{"formula": "Ag2SiTe3", "sg": "P2_1/c", "xc": "PBEsol", "calculated direct band gap [eV]": 0.695}
{"formula": "Y3Ru4Bi", "sg": "C2/m", "xc": "PBEsol+DMFT", "max. long-lived d moment (PM state) [μ_B]": 0.081, "maximum short-time (τ = 0) d-shell moment [μ_B]": 1.446, "mass enhancement m*/m": 1.126}